Simulation summary

formula, symmetry, system, functional, "near-Fermi-level density of states (DOS, window half-width ≈ 0.4 eV) [states/eV per atom]"
intermetallic Pt2Al3, P-3m1, -, HISS, 0.156
intermetallic Pt2CuZn, R-3m, "neutral copper vacancy defect, 36-atom supercell", WC, 0.476